First-principles data

Compound; Space group; Case; Functional; Remark; Surface energy [J/m²]
VCrH; Cm; (010) surface, 4.3 Å film; LDA; doubtful: it includes the strain energy of another functional's geometry; 3.33